| Formula | Symmetry | Case | Functional | Remark | Result |
|---|---|---|---|---|---|
| hydroxylated α-cristobalite SiO₂(101) (4.9 OH/nm², single silanols) | - | etch step (*O)3Si(CH3) + HCl(g) → (*O)3SiCl + CH4(g) (HCl replacing CH3), 1.63 nm² supercell | HSE06-D3(BJ)//r2SCAN+rVV10 with a ωB97M-V cluster correction | not checked against measurements | E_ads = E(surface + reactant) − E(surface) − E(reactant) -0.39 eV; E(separated products) − E(separated reactants) -0.85 eV; reaction energy ΔEr (free reactants to adsorbed products, desorption excluded) -0.99 eV; desorption energy E_des of the volatile product 0.15 eV |
| Gd-doped wurtzite AlN with Gd on 41.7% of cation sites | - | fully relaxed, single Al₂₈Gd₂₀N₄₈ SQS | DFT-r2SCAN | the same calculation in r2SCAN+rVV10 missed its lab check | εxx^∞ (x ⊥ c) 5.63; εzz^∞ (z ∥ c) 5.66 |
| CH3CH adsorbed on Si-terminated C49-TiSi2(021) (axes a < c < b) | - | - | optB88-vdW//rev-vdW-DF2 | the same calculation in rev-vdW-DF2 missed its lab check | formation energy with CH₄(g) and H₂(g) as reference states 1.25 eV |
| gas-phase reaction GaH2(NEtMe) → GaH(NEtMe) + H | - | - | a collision-limit estimate on ωB97M-V//PBE0-D3(BJ) | not checked against measurements | maximum possible log10 k∞ at 200 °C, k∞ in s⁻¹ -21.4; maximum possible log10 k∞ at 300 °C, k∞ in s⁻¹ -14.8; maximum possible log10 k∞ at 400 °C, k∞ in s⁻¹ -10.1 |
| free-standing Hf₀.₅Zr₀.₅O₂ slab (parent phase: monoclinic P21/c, orientation: (-101), cation layers: 8) | - | alternate-plane Hf/Zr ordering, ε_biaxial = +1.5%, bare surfaces | one-shot HSE06 on r2SCAN+rVV10 orbitals and geometries | not checked against measurements; the k-mesh can miss a band edge | bulk-referenced electron affinity (average of the two surfaces) 1.80 eV |
| gas-phase dissociative electron attachment e⁻ + Zn(dmae)2 → Zn(dmae) + dmae⁻ | - | dmae: 2-dimethylaminoethoxo | B2GP-PLYP-D3(BJ)//ωB97X-D3(BJ) | not checked against measurements | thermodynamic threshold (T = 0 K) 2.56 eV |
| gaseous CHF2CH2 | - | name: 2,2-difluoroethyl radical | r2SCAN-D4//ωB97X-D3(BJ) | not checked against measurements | VIE 10.39 eV; adiabatic IE with rearrangement upon ionization 7.59 eV; EA_v 0.55 eV; adiabatic electron affinity (AEA) with the anion as a loose complex of fragments 1.65 eV; vertical electron detachment energy of the weakly bound anionic fragment complex 3.98 eV |
| beta-Ta₂H | - | r2SCAN-optimized geometry with lattice parameters a < b < c | PBEsol + Boltzmann transport with a constant mean free path | not checked against measurements | three-axis average of the transverse orbital MR at a field-mean free path product of 100 T nm 0.48 %; three-axis average of the transverse orbital MR at a field-mean free path product of 1000 T nm 18 %; three-axis-averaged longitudinal orbital magnetoresistance at Bλ = 100 T·nm 0.17 %; three-axis-averaged longitudinal orbital magnetoresistance at Bλ = 1000 T·nm 7.3 % |
| Si₂N₂O | Cmc2₁ | vacancy–vacancy complex (v_Si–v_O), charge -1, spin 1/2, about C1 symmetry, nucleus: N with 2 Si at 1.69 Å, with the most spin | DFT-HSE06 | - | l = 1 component of the spin population in the atom's PAW sphere 0.504 electrons |
| wurtzite Al0.75Sc0.25N with Ca on 2.08% of the cation sites and Hf on 2.08% of the cation sites | - | stress-free, one quasi-random Al34Sc12HfCaN48 cell | DFT-r2SCAN | - | static k value perpendicular to the c-axis at fixed strain 9.31; low-frequency dielectric constant for E ∥ c, clamped cell 12.36 |
| amorphous oxide with a metal composition of In:Ga:Zn = 3:1:2 | - | Ga atom (bonded to 4 O at 1.81 to 1.90 Å), defect-free, melt-quenched sample 6 | r2SCAN with semicore states | such values missed their lab check; a learned potential made the glass | ⁷¹Ga quadrupolar coupling constant C_Q -18.0 MHz |
| initially bare Ru(0001), after adsorbing 23.8 O per nm² | - | reaction 1/2 O2(g) → O(surface), 0.76 nm² cell | RPBE//r2SCAN+rVV10 | r2SCAN+rVV10 missed its lab check; a rebuilt layer, which a real surface needn't reach; r2SCAN+rVV10's magnetism here may be an artefact | avg. reaction energy, zero to current coverage -1.26 eV; average reaction energy from 15.9 per nm² to this coverage -0.23 eV |
| SiH4 adsorbed on θ-TaN(0001), with a full layer of NH in the places of the next N | - | coverage 1.12 per nm², intact | r2SCAN+rVV10 | an idealized termination | shortest nonbonded Si···H distance between adsorbate Si and surface H 2.95 Å; largest change in Si–H bond distance upon adsorption 0.002 Å |
| o-HfO₂ | Pca2₁ | O–Si complex (Oᵢ–Si_Hf), minimum-energy configuration at every charge state | DD-r2SCAN | not checked against measurements | V_rel (q = 0) 4.1 Å³; strain derivative of the formation energy in charge state 0 under tensile biaxial strain in the (001) plane -213 meV/%; formation energy change per unit tensile strain under [100] uniaxial stress, defect charge 0 -52 meV/% |
| single gas-phase pair of neutral C and N atoms | - | lowest-lying state found, measured from the free-atom dissociation limit | scalar-relativistic ωB97M-V | not checked against measurements | interaction potential at an internuclear distance of 0.6 Å 67.68 eV; interaction potential at an internuclear distance of 0.7 Å 30.23 eV; interaction potential at an internuclear distance of 0.8 Å 9.881 eV; interaction potential at an internuclear distance of 0.9 Å -0.624 eV; interaction potential at an internuclear distance of 1 Å -5.569 eV |
| wurtzite AlN | P6₃mc | N–N complex (Nᵢ–Nᵢ), charge +2, atom: Al with 5 N at 1.79 to 2.32 Å and 2 Al at 2.60 to 2.61 Å, 1.8 Å from the defect | HSE06 ΔSCF on r2SCAN geometries | such values missed their lab check, which had only other elements | Al 2p core-level binding energy shift from the defect-free crystal 1.42 eV |